- barium hydride iodide (P4/nmm): LDA (remark: without LO-TO splitting) highest zone-center phonon 817 cm⁻¹
- CuAu-I ordered InGaAs2 (P-4m2), -1.5% biaxial strain in the (001) plane: PET-MAD-S 1.6 (machine-learned potential) (remark: without LO-TO splitting) highest zone-center phonon 244 cm⁻¹